Task: estimate the DD-r²SCAN result for Si substituting for Hf adjacent to a Hf vacancy defect in monoclinic HfO2 (lowest-energy structure taken separately for each charge) (remark: the supercell may bias an open shell's anisotropy; not checked against measurements).
Answer: slope of the formation energy with tensile biaxial strain in the (001) plane (charge -3, Fermi level at the valence band top) -136 meV/% and slope of the formation energy with tensile strain under uniaxial stress along [100] (charge -3, Fermi level at the valence band top) -168 meV/%

Q: What does DFT (r2SCAN) give for an Al vacancy defect in theta-Al2O3 (C2/m) (lowest-energy structure taken separately for each charge) (remark: the supercell may bias an open shell's anisotropy; not checked against measurements)?
A: The slope of the formation energy with tensile biaxial strain in the (001) plane (charge -1, Fermi level at the valence band top) is 172 meV/% and the slope of the formation energy with tensile strain under uniaxial stress along [100] (charge -1, Fermi level at the valence band top) is 9 meV/%.

Task: estimate the hybrid DFT (HSE06) result for Cr substituting for Ga in InGaZnO4 (P2/m) (cations ordered, energetically most favourable configuration at each charge) (remark: the supercell may bias an open shell's anisotropy; not checked against measurements).
Answer: slope of the formation energy with tensile biaxial strain in the (001) plane (charge +2, Fermi level at the valence band top) 96 meV/% and slope of the formation energy with tensile strain under uniaxial stress along [100] (charge +2, Fermi level at the valence band top) 2 meV/%